Ti<sub>2</sub>VTeSe<sub>4</sub> (P-1)
functional: r²SCAN+rVV10
cell volume per atom: 22 Å³/atom

ZrFeAl<sub>4</sub> (P4/nmm)
functional: r²SCAN
maximum local magnetic moment: 2.56 μB
magnetization: 0.00 T
unsigned degree of spin polarisation at E<sub>F</sub>: 0.00 %
E(lowest non-FM order) − E(FM): -5 meV per magnetic atom